DFT results

| formula | symmetry | system | experimental value | theory | calculated bandgap energy [eV] |
|---|---|---|---|---|---|
| WV3N4 | Cmm2 | - | - | hybrid DFT (HSE06) | 0.0 |
| S | Cmme | at 8 GPa | S (Fddd) at ambient pressure: band gap = 2.6 eV (300 K) | HSE06+D3 | 1.0 |